WC gives the (1 1 0) surface of ordered Hf0.5Zr0.5O2 (space group I41/a) (3.6 Å thick) a conduction band minimum below the vacuum level of 2.42 eV.